Calculated properties

Crystal & Symmetry & Theory & Small-sphere absorption in water over the 400–700 nm range [μm²/μm³] & Small-sphere absorption in water over the 700–1350 nm range [μm²/μm³] \\
\hline
MnInCr$_{4}$S$_{8}$ & F$\bar{4}$3m & DFT-r2SCAN & 6.6 & 3.1 \\
Y3Al4Si6 & P-3m1 & DFT-r2SCAN & 12 & 6.5 \\
HfZrAs2 & P63mc & DFT-r2SCAN & 18 & 5.5 \\
CrFeRh$_{2}$ & I$\bar{4}$m2 & DFT-r2SCAN & 8.6 & 3.1 \\
YMgSb & I4/mmm & r²SCAN+rVV10 & 13 & 10 \\
PdCu$_{2}$Al$_{4}$ & I4/mmm & DFT-r2SCAN & 12 & 6.1 \\
LaHgGe & C2/m & DFT-r2SCAN & 15 & 6.1 \\
Au$_{4}$GeBi & F$\bar{4}$3m & DFT-r2SCAN & 12 & 4.2 \\
La$_{12}$Ru$_{6}$Sn & Im$\bar{3}$ & DFT-r2SCAN & 14 & 4.1 \\
Zn & R$\bar{3}$m & DFT-r2SCAN & 4.7 & 3.9 \\
MgIn3 & Pm-3m & DFT-r2SCAN & 3.6 & 0.84 \\
Ni$_{2}$PdPt & Cmmm & DFT-r2SCAN & 15 & 3.2 \\